Simulation summary

When interstitial C (C(i)) in 2H-molybdenum(IV) selenide is calculated with r2SCAN+rVV10, the distance from the C atom to its nearest neighbour, Se (charge 0) is 1.83 Å and the distance from the C atom to its nearest neighbour, Se (charge -1) is 1.85 Å.